Calculated properties

With DFT-r2SCAN, we obtain for Fe₄TaTi (F4̄3m) a plasma frequency of 3.56 eV, a square root of the mean-square Fermi velocity of 3.14 ×10⁵ m/s, a resistivity–mean free path product (ρλ) of 12.7 ×10⁻¹⁶ Ω m² and a transport spin polarisation of -11 %.